Task: estimate the HSE06 on r2SCAN geometries result for an O atom (bonded to 1 In, 1 Ga and 2 Zn at 1.87 to 2.36 Å) in amorphous phase of In-Ga-Zn-O with 1:3:6 cation stoichiometry (no defects, quench #3) (remark: such values missed their lab check; a learned potential made the glass).
Answer: nuclear quadrupole coupling constant C_Q of ¹⁷O -3.30 MHz

Q: What does HSE06 on r2SCAN geometries give for an O atom (bonded to 4 In; 2.28 Å from the defect) at interstitial H (charge +1; as a hydroxyl; nearest metals In at 2.5 Å, In at 2.5 Å, In at 2.6 Å, In at 2.7 Å and In at 2.8 Å) in non-crystalline In2O3 (remark: such values missed their lab check; a learned potential made the glass)?
A: The nuclear quadrupole coupling constant C_Q of ¹⁷O is -2.85 MHz.

Q: What does HSE06 on r2SCAN geometries give for an O atom (bonded to 3 In and 1 Zn; 3.45 Å from the defect) at interstitial H (charge -1; as H on metal; nearest metals In at 1.8 Å, Zn at 1.9 Å, In at 2.3 Å, Ga at 2.5 Å and Zn at 3.4 Å) in amorphous phase of In-Ga-Zn-O with 5:1:3 cation stoichiometry (remark: such values missed their lab check; a learned potential made the glass; usually not the lowest form at this charge; the sign means little, as η is near 1)?
A: The nuclear quadrupole coupling constant C_Q of ¹⁷O is -1.85 MHz.

Q: What does LAK on r2SCAN geometries give for an O atom (bonded to 2 In and 1 Ga; 3.89 Å from the defect) at an O vacancy holding two H (charge 0; as two H on metals; the missing O was bonded to 1 In and 3 Zn; nearest metals Zn at 1.9 Å, Zn at 2.1 Å, In at 2.1 Å, Zn at 2.8 Å and Zn at 3.3 Å) in amorphous In-Ga-Zn oxide (In:Ga:Zn = 3:1:1) (remark: such values missed their lab check; a learned potential made the glass)?
A: The nuclear quadrupole coupling constant C_Q of ¹⁷O is -3.64 MHz.

Q: What does HSE06 on r2SCAN geometries give for an O atom (bonded to 1 In and 2 Ga; 3.68 Å from the defect) at an O vacancy (charge 0; the missing O was bonded to 2 In and 1 Zn; nearest metals Zn at 1.6 Å, In at 1.9 Å, In at 2.5 Å, Ga at 3.0 Å and Ga at 3.5 Å) in low-density amorphous InGaZnO4 (4.75 g/cm³) (remark: such values missed their lab check; a learned potential made the glass)?
A: The nuclear quadrupole coupling constant C_Q of ¹⁷O is 5.93 MHz.

Task: estimate the r2SCAN with semicore states result for an O atom (bonded to 3 In at 2.07 to 2.26 Å) in amorphous In-Ga-Zn oxide (In:Ga:Zn = 10:1:1) (defect-free, quenched sample 1) (remark: such values missed their lab check; a learned potential made the glass).
Answer: nuclear quadrupole coupling constant C_Q of ¹⁷O 2.38 MHz

Q: What does r2SCAN give for an O atom (bonded to 3 Ga at 1.82 to 1.97 Å) (the higher in coupling of 2 such) in a-GaZnO (Ga:Zn = 5:1) (no defects, quench #1) (remark: such values missed their lab check; a learned potential made the glass)?
A: The nuclear quadrupole coupling constant C_Q of ¹⁷O is 6.40 MHz and the asymmetry ηQ of the quadrupole coupling tensor is 0.46.

Task: estimate the HSE06 on r2SCAN geometries result for an O atom (bonded to 2 In and 1 Ga at 1.85 to 2.14 Å) in a-InGaO (In:Ga = 1:2) (no defects, quench #1) (remark: such values missed their lab check; a learned potential made the glass).
Answer: nuclear quadrupole coupling constant C_Q of ¹⁷O 4.42 MHz